ZnMnO3 (space group I4/mcm) / DFT-PBEsol / theoretical density: 5.930 g/cm³ / mean nearest-neighbour distance: 1.903 Å / length of lattice vector a: 5.176 Å / c: 7.036 Å / ⟨d⟩ from the Zn site to its 12 NNs: 2.579 Å
ordered AlSb$_{0.5}$As$_{0.5}$ (space group P-4m2, No. 115) / DFT (LDA) / theoretical density: 4.080 g/cm³ / mean nearest-neighbour distance: 2.539 Å / length of lattice vector a: 4.169 Å / c: 17.61 Å / ⟨d⟩ from the Al site to its 4 NNs: 2.551 Å
HfZrVTe6 (space group P3m1) / PBE+D3(BJ) / theoretical density: 7.484 g/cm³ / mean nearest-neighbour distance: 2.817 Å / length of lattice vector a: 3.795 Å / c: 19.32 Å / ⟨d⟩ from the Te site to its 3 NNs: 2.817 Å
TiSiC$_{2}$ (space group P6$_{3}$mc, No. 186) / DFT-PBEsol / theoretical density: 3.583 g/cm³ / mean nearest-neighbour distance: 1.929 Å / length of lattice vector a: 3.170 Å / c: 10.64 Å / ⟨d⟩ from the Ti site to its 4 NNs: 2.010 Å
lacunar spinel Mo$_{4}$AlS$_{8}$ (space group F-43m, No. 216), biaxially strained by +0.75% in the (001) plane / DFT-PBEsol / theoretical density: 4.875 g/cm³ / mean nearest-neighbour distance: 2.312 Å / minimum first-shell distance around Al: 2.275 Å / longest Al bond length in the first coordination shell: 2.275 Å / (001) out-of-plane strain: -0.704 %
Mo$_{3}$Co$_{8}$Al (space group R3m, No. 160) / DFT-PBE / theoretical density: 9.026 g/cm³ / mean nearest-neighbour distance: 2.452 Å / length of lattice vector a: 4.677 Å / c: 22.91 Å / ⟨d⟩ from the Mo site to its 16 NNs: 2.771 Å
CaF2 (space group Fm-3m), -1% biaxial strain in the (001) plane / DFT-PBEsol / theoretical density: 3.292 g/cm³ / mean nearest-neighbour distance: 2.339 Å / minimum first-shell distance around Ca: 2.339 Å / longest Ca bond length in the first coordination shell: 2.339 Å / (001) out-of-plane strain: 0.595 % [measured: unstrained CaF2 (cubic, Fm-3m): density 3.18 g/cm³ (293 K)]
TaSi$_{3}$Ge$_{4}$ (space group P-43m, No. 215) / DFT-PBEsol / theoretical density: 5.101 g/cm³ / mean nearest-neighbour distance: 2.440 Å / length of lattice vector a: 5.655 Å / ⟨d⟩ from the Ta site to its 4 NNs: 2.508 Å